DFT results

At the rev-vdW-DF2//r²SCAN+rVV10 level, the reaction Hf(hfac)2* + 2 F* → Hf vacancy + HfF2(hfac)2(g) at a top Hf atom (originally bonded to 5 F and 1 O) on amorphous HfO2 with 6.7 F per nm² (1.19 nm² cell) (remark: not checked against measurements; crowded by its periodic images; one patch of a glass that a learned potential made; the surface is metastable, as it has a lower form) shows an energy to desorb the etch product of 3.36 eV.

At the HSE06-D3(BJ)//r²SCAN+rVV10 level, the reaction Al(C2H5)2* + F* → Al vacancy + AlF(C2H5)2(g) at a top Al atom (originally bonded to 5 F) on 5-fold site of α-AlF3(01-12) (A = 1.92 nm² per surface cell) (remark: not checked against measurements) shows an energy to desorb the etch product of 2.63 eV.

At the RPBE//r²SCAN+rVV10 level, the reaction AlBr2* + F* → Al vacancy + AlFBr2(g) at a top Al atom (originally bonded to 2 O and 2 F) on amorphous Al2O3 surface with an F coverage of 7.2 nm⁻² (A = 1.11 nm² per surface cell) (remark: not checked against measurements; a state may be metastable; one patch of a glass that a learned potential made; the surface is metastable, as it has a lower form) shows an energy to desorb the etch product of 1.54 eV.

According to RPBE//r²SCAN+rVV10, the reaction Zr(py)* + 4 F* → ZrF4(py)(g) (py = pyridine) at the added Zr atom (originally bonded to 6 F) on β-ZrF4(100) with one added ZrF4 unit (1.54 nm² cell) (remark: not checked against measurements) has an energy to desorb the etch product of 0.20 eV.

At the rev-vdW-DF2//r²SCAN+rVV10 level, the reaction HfBr* + 3 F* → Hf vacancy + HfF3Br(g) at a top Hf atom (originally bonded to 6 F) on amorphous form of HfF4 (A = 1.39 nm² per surface cell) (remark: not checked against measurements; one site of one small amorphous model) shows an energy to desorb the etch product of 2.22 eV.

At the HSE06-D3(BJ)//r²SCAN+rVV10 level, the reaction Zr(C2H5)4* → Zr vacancy + Zr(C2H5)4(g) at a top Zr atom (originally bonded to already come out onto the surface, 6.4 Å from its site, and has 6 F) on fluorinated m-ZrO2(-111), F areal density 18.0 × 10¹⁴ cm⁻² (with surface reconstruction, 1.33 nm² surface cell) (remark: not checked against measurements; includes a rearrangement of the surface; the surface has many rebuilt forms, and lower ones may exist; the surface is metastable, as it has a lower form) shows an energy to desorb the etch product of 2.32 eV.

According to HSE06-D3(BJ)//r²SCAN+rVV10, the reaction Zn(SCH3)* + F* → Zn vacancy + ZnF(SCH3)(g) at a top Zn atom (originally bonded to 4 F and 1 O) on fluorinated wurtzite ZnO(10-10), with 11.9 F per nm² (1.34 nm² cell) (remark: not checked against measurements; the surface is metastable, as it has a lower form) has an energy to desorb the etch product of 3.06 eV.